Calculated properties

lithium copper tantalum telluride (LiCu₂TaTe₄) (space group P4̄2m, No. 111), (001) surface by r²SCAN+rVV10 → specific surface energy 0.3 J/m²
lanthanum nickel phosphide (LaNi₂P₂) (space group I4/mmm, No. 139), (103) surface by RPBE → RPBE adsorption energy of H 0.14 eV, RPBE adsorption energy of S -1.11 eV, RPBE adsorption energy difference E_ads(H) − E_ads(S) 1.25 eV
V₃Tc₂ intermetallic (space group I4/mmm, No. 139), (110) surface by DFT-r2SCAN → work function φ 4.7 eV
Li2TlCa4InO8 (space group P4mm), (110) surface by r²SCAN+rVV10 → electron affinity χ from a semilocal functional 3.13 eV, E_vac − E_VBM (semilocal DFT) 3.80 eV
lanthanum copper selenide (LaCuSe₂) (space group P2₁/c, No. 14) by DFT-r2SCAN → shear modulus G 33 GPa, modulus of elasticity 85 GPa
Sr2Ca2Cu(PO4)3 (space group I-4) by DFT-HSE06 → calculated direct gap Eg^dir 4.36 eV, calculated electronic band gap Eg with SOC included 4.30 eV
Al₂SrGe₂O₈ (space group P3̄, No. 147) by DFT-HSE06 → calculated direct gap Eg^dir 5.86 eV, D_calc 3.61 g/cm³, formation energy with respect to competing phases -14 meV per atom
RbRhS2 (space group R-3m) by r²SCAN+rVV10 → B0 75 GPa
calcium magnesium sulfide (CaMgS₂) (space group R3̄m, No. 166), (101̄4) surface by r²SCAN+rVV10 → ionization potential 5.3 eV
Sr5ZnSn2N2 (space group P4/mmm) by DFT-r2SCAN → formation energy per atom -0.7 eV atom⁻¹
silver vanadium sulfide (Ag₃VS₄) (space group P4̄3m, No. 215) by r²SCAN+rVV10 → total magnetic moment per atom 0.0 μB per atom
BaHSi₂B₂O₈F (space group P1, No. 1) by DFT-r2SCAN → total magnetic moment per atom 0.0 μB per atom